Computed values

We ran r2SCAN+rVV10 on gallium substituting for aluminum (Ga_Al) (site 2 of 3) in Pt2NiAl3 (R3m) (4.76% Ga) and found that its near-Fermi-level density of states (DOS, window half-width ≈ 0.4 eV) is 0.469 states/eV per atom.

When P substituting for S (next to 2 Mo and 1 W) in W2TiMoS8 (Pmm2) (1 in 32) is calculated with rVV10, the near-Fermi-level density of states (DOS, window half-width ≈ 0.4 eV) is 0.381 states/eV per atom.

We ran TM on zinc-blende cobalt mononitride and found that its near-Fermi-level density of states (DOS, window half-width ≈ 0.4 eV) is 0.741 states/eV per atom.

We ran AM05 on FeAl5 (P21/m) and found that its near-Fermi-level density of states (DOS, window half-width ≈ 0.4 eV) is 0.376 states/eV per atom.

We ran DFT-PBEsol on La2RuAgC (P4/mmm) and found that its near-Fermi-level density of states (DOS, window half-width ≈ 0.4 eV) is 0.536 states/eV per atom.

We ran r2SCAN+rVV10 on dinickel boride (Ni2B) (Pnma) and found that its near-Fermi-level density of states (DOS, window half-width ≈ 0.4 eV) is 0.572 states/eV per atom.

When Hf2Mn3Ge (R-3m) is calculated with AM05, the near-Fermi-level density of states (DOS, window half-width ≈ 0.4 eV) is 1.157 states/eV per atom, the near-EF spin polarization is 25.36 % and the largest local magnetic moment (spin contribution) is 0.404 Bohr magnetons.

When Ba3Ir4Ge16 (Fmmm) is calculated with rev-vdW-DF2, the near-Fermi-level density of states (DOS, window half-width ≈ 0.4 eV) is 0.432 states/eV per atom.

When a neutral titanium vacancy (V_Ti) in Ti4CoBi2 (C2/c) (28-atom cell) is calculated with DFT-r2SCAN, the near-Fermi-level density of states (DOS, window half-width ≈ 0.4 eV) is 0.899 states/eV per atom.

We ran r2SCAN+D3(BJ) on phosphorus substituting for nitrogen (P_N) in Sc4SnBiN2 (P-6m2) (1 in 8) and found that its near-Fermi-level density of states (DOS, window half-width ≈ 0.4 eV) is 0.424 states/eV per atom.

When a neutral tantalum vacancy (V_Ta) (site 2 of 2) in ordered TaWS0.5Se3.5 (P3m1) (48-atom cell) is calculated with HSE06+D3(BJ), the near-Fermi-level density of states (DOS, window half-width ≈ 0.4 eV) is 0.249 states/eV per atom.

We ran DFT-PBEsol on Pt substituting for Pd (5-fold site) in La2Pd3ZnSn4 (C222) (1 in 9) and found that its near-Fermi-level density of states (DOS, window half-width ≈ 0.4 eV) is 0.437 states/eV per atom.